When monoclinic rubidium actinium bismuth sulfide (Rb₂AcBiS₄) (space group P2/m) is calculated with MACE-MPA-0 (machine-learned potential), the G_H is 20.16 GPa, the Hill Young's modulus E_H is 50.84 GPa, the isotropic Poisson ratio (VRH) is 0.261, the speed of sound (longitudinal, polycrystalline) is 3.581 km s⁻¹, the aggregate shear-wave velocity V_S is 2.037 km s⁻¹ and the elastic Debye temperature θ_D is 213.7 K.

We ran PET-OMAD-S (machine-learned potential) on delafossite silver indium oxide (space group R3̄m) and found that its G_H is 30.16 GPa, its Hill Young's modulus E_H is 83.51 GPa, its ω_max(Γ) of the simulation cell is 594.3 cm⁻¹ and its isotropic Poisson ratio (VRH) is 0.384.

When rhombohedral magnesium germanium nitride (space group R3̄m) is calculated with PET-OMAD-S (machine-learned potential), the G_H is 152.8 GPa, the Hill Young's modulus E_H is 362.9 GPa, the elastic constant C11 is 460.9 GPa, the elastic constant C12 is 117.7 GPa, the elastic constant C13 is 36.26 GPa and the elastic constant C33 is 445.9 GPa.

We ran SevenNet-l3i5 (machine-learned potential) on tetragonal VAu₃ intermetallic (space group I4/mmm) (remark: not the ground state; doubtful: it relaxed to a cell whose proportions differ from the given one's by over 8%) and found that its G_H is 25.14 GPa, its Hill Young's modulus E_H is 70.83 GPa, its elastic constant C11 is 173.3 GPa, its elastic constant C12 is 91.50 GPa, its elastic constant C13 is 124.9 GPa and its elastic constant C33 is 135.2 GPa.

We ran PBEsol on cubic barium ruthenium gallium oxide (Ba₂RuGaO₆) (space group Fm3̄m) (remark: not the ground state) and found that its G_H is 89.12 GPa, its Hill Young's modulus E_H is 226.8 GPa, its elastic constant C11 is 257.3 GPa, its elastic constant C12 is 120.5 GPa, its elastic constant C44 is 106.4 GPa and its highest spin moment of any atom is 1.555 μB.

When SrCaMgSe3 (space group C2/c) is calculated with PET-OMat-S (machine-learned potential), the G_H is 29.01 GPa, the Hill Young's modulus E_H is 72.14 GPa, the ω_max(Γ) of the simulation cell is 238.9 cm⁻¹, the isotropic Poisson ratio (VRH) is 0.243, the speed of sound (longitudinal, polycrystalline) is 4.572 km s⁻¹ and the aggregate shear-wave velocity V_S is 2.662 km s⁻¹.

When monoclinic cesium thallium indium oxide (Cs₃Tl₂InO₆) (space group C2/m) is calculated with PBEsol, the G_H is 32.23 GPa, the Hill Young's modulus E_H is 85.64 GPa, the ω_max(Γ) of the simulation cell is 426.2 cm⁻¹, the mixing enthalpy with respect to R3̄m CsTlO₂ and R3̄m CsInO₂ is 0.593 meV per atom, the isotropic Poisson ratio (VRH) is 0.329 and the speed of sound (longitudinal, polycrystalline) is 3.959 km s⁻¹.

We ran PBEsol on monoclinic BrCl₂Cs₃I₃K₃ (space group Cm) and found that its G_H is 6.10 GPa, its Hill Young's modulus E_H is 15.76 GPa, its ω_max(Γ) of the simulation cell is 117.4 cm⁻¹, its mixing enthalpy with respect to R3m CsKBrI and R3m CsKClI is 0.949 meV per atom, its isotropic Poisson ratio (VRH) is 0.292 and its speed of sound (longitudinal, polycrystalline) is 2.473 km s⁻¹.

We ran PET-MAD-S 1.6 (machine-learned potential) on hexagonal C₂InNb₄P (space group P6̄m2) and found that its G_H is 94.52 GPa, its Hill Young's modulus E_H is 235.3 GPa, its elastic constant C11 is 266.0 GPa, its elastic constant C12 is 88.55 GPa, its elastic constant C13 is 97.85 GPa and its elastic constant C33 is 282.5 GPa.

We ran MACE-MPA-0 (machine-learned potential) on tetragonal scandium gallium aluminum nitride (Sc₂GaAlN₄) (space group I4̄) and found that its G_H is 48.65 GPa, its Hill Young's modulus E_H is 130.6 GPa, its elastic constant C11 is 172.8 GPa, its elastic constant C12 is 116.1 GPa, its elastic constant C13 is 121.7 GPa and its elastic constant C33 is 178.9 GPa.

We ran PBEsol on Al2Cu2S2TeSe (space group Cm) and found that its G_H is 24.58 GPa, its Hill Young's modulus E_H is 65.92 GPa, its isotropic Poisson ratio (VRH) is 0.341, its speed of sound (longitudinal, polycrystalline) is 4.557 km s⁻¹ and its aggregate shear-wave velocity V_S is 2.240 km s⁻¹.

We ran PBEsol on monoclinic palladium platinum silver sulfide (PdPtAgS₃) (space group C2/m) and found that its G_H is 22.38 GPa, its Hill Young's modulus E_H is 60.97 GPa, its ω_max(Γ) of the simulation cell is 352.6 cm⁻¹, its mixing enthalpy with respect to P3̄m1 Pd₂AgS₃ and P3̄m1 Pt₂AgS₃ is -3.597 meV per atom, its isotropic Poisson ratio (VRH) is 0.362 and its speed of sound (longitudinal, polycrystalline) is 3.634 km s⁻¹.

We ran SevenNet-0 (machine-learned potential) on MgSiF6 (space group R-3) and found that its G_H is 38.11 GPa, its Hill Young's modulus E_H is 85.80 GPa, its elastic constant C11 is 81.27 GPa, its elastic constant C12 is -7.26 GPa, its elastic constant C13 is 27.44 GPa and its elastic constant C33 is 105.9 GPa.

We ran MACE-MPA-0 (machine-learned potential) on tetragonal aluminium niobate (space group I4̄m2) (initial space group I4̄m2) and found that its G_H is 56.99 GPa, its Hill Young's modulus E_H is 152.9 GPa, its elastic constant C11 is 294.1 GPa, its elastic constant C12 is 134.3 GPa, its elastic constant C13 is 121.4 GPa and its elastic constant C33 is 170.2 GPa.

When hexagonal barium arsenide (BaAs) (space group P6̄m2) is calculated with PBEsol, the G_H is 16.59 GPa, the Hill Young's modulus E_H is 43.08 GPa, the elastic constant C11 is 67.50 GPa, the elastic constant C12 is 41.34 GPa and the elastic constant C13 is 15.31 GPa.

When trigonal yttrium indium gallium nitride (YIn₆GaN₈) (space group P3m1) is calculated with PBEsol, the G_H is 48.48 GPa, the Hill Young's modulus E_H is 129.9 GPa, the elastic constant C11 is 210.4 GPa, the elastic constant C12 is 102.6 GPa and the elastic constant C13 is 91.67 GPa.